DFT results

## Mn3IrRhSe8 (Cm), at 2 GPa
PBEsol+DMFT results
remark: not the ground state
highest long-lived on-site d-electron moment in the paramagnetic (PM) phase: 3.919 μB
largest instantaneous d-shell magnetic moment: 4.028 μB

## Co2NbNi (P4/mmm)
PBEsol+DMFT results
highest long-lived on-site d-electron moment in the paramagnetic (PM) phase: 0.253 μB
largest instantaneous d-shell magnetic moment: 1.728 μB
quasiparticle mass renormalization: 1.538

## RuSi2Ta2 (P4/mbm)
PBEsol+DMFT results
highest long-lived on-site d-electron moment in the paramagnetic (PM) phase: 0.000 μB
largest instantaneous d-shell magnetic moment: 1.443 μB
quasiparticle mass renormalization: 1.018

## Ca2MnN3 (P-1)
PBEsol+DMFT results
highest long-lived on-site d-electron moment in the paramagnetic (PM) phase: 0.663 μB
largest instantaneous d-shell magnetic moment: 1.917 μB
quasiparticle mass renormalization: 1.774

## B20 MnSi (P213), +1.5% uniaxial strain along [001], other dimensions held
PBEsol+DMFT results
highest long-lived on-site d-electron moment in the paramagnetic (PM) phase: 0.694 μB
largest instantaneous d-shell magnetic moment: 1.977 μB
quasiparticle mass renormalization: 1.853

## GeNiZr (Pnma)
PBEsol+DMFT results
highest long-lived on-site d-electron moment in the paramagnetic (PM) phase: 0.038 μB
largest instantaneous d-shell magnetic moment: 1.014 μB
quasiparticle mass renormalization: 1.172

## La5Nb2O12 (C2/m), uniaxial strain ε = +0.75% along [100]
PBEsol+DMFT results
highest long-lived on-site d-electron moment in the paramagnetic (PM) phase: 0.208 μB
largest instantaneous d-shell magnetic moment: 1.413 μB
quasiparticle mass renormalization: 1.346

## Se4V3 (P-1), uniaxial strain ε = -1.5% along [001]
PBEsol+DMFT results
highest long-lived on-site d-electron moment in the paramagnetic (PM) phase: 2.163 μB
largest instantaneous d-shell magnetic moment: 2.584 μB

## Pt3Ni3Cd2 (Pmmm)
PBEsol+DMFT results
highest long-lived on-site d-electron moment in the paramagnetic (PM) phase: 0.528 μB
largest instantaneous d-shell magnetic moment: 1.031 μB
quasiparticle mass renormalization: 2.547

## Cr4InNiSe8 (F-43m), uniaxial strain ε = +2.25% along [001]
PBEsol+DMFT results
highest long-lived on-site d-electron moment in the paramagnetic (PM) phase: 3.255 μB
largest instantaneous d-shell magnetic moment: 3.469 μB

## Co8MoNb2Ta (P3m1), at a pressure of 2.5 GPa
PBEsol+DMFT results
highest long-lived on-site d-electron moment in the paramagnetic (PM) phase: 0.330 μB
largest instantaneous d-shell magnetic moment: 1.792 μB
quasiparticle mass renormalization: 1.403

## Nb2PdSe6 (C2/m), (100) in-plane biaxial strain of -0.5%
PBEsol+DMFT results
highest long-lived on-site d-electron moment in the paramagnetic (PM) phase: 0.058 μB
largest instantaneous d-shell magnetic moment: 1.673 μB
quasiparticle mass renormalization: 1.071

## CrNNb (P4/nmm), +1.6% biaxial strain parallel to (100), zero out-of-plane strain
PBEsol+DMFT results
highest long-lived on-site d-electron moment in the paramagnetic (PM) phase: 0.150 μB
largest instantaneous d-shell magnetic moment: 1.934 μB
quasiparticle mass renormalization: 1.237

## Na2O3Pd (C2/m)
PBEsol+DMFT results
highest long-lived on-site d-electron moment in the paramagnetic (PM) phase: 0.000 μB
largest instantaneous d-shell magnetic moment: 1.110 μB

## Co2Fe5Ni (I4/mmm)
PBEsol+DMFT results
highest long-lived on-site d-electron moment in the paramagnetic (PM) phase: 2.345 μB
largest instantaneous d-shell magnetic moment: 2.639 μB

## Ta2RuGe2 (P4/mbm)
PBEsol+DMFT results
highest long-lived on-site d-electron moment in the paramagnetic (PM) phase: 0.064 μB
largest instantaneous d-shell magnetic moment: 1.464 μB
quasiparticle mass renormalization: 1.024